Simulation summary

crystal; space group; theory; Fermi-level density of states [per eV per atom]
monoclinic Au5Mg; C2/m, monoclinic; DFT (r2SCAN); 0.28
rhombohedral Co8MnTi2Hf; R3m, rhombohedral; DFT (r2SCAN); 0.79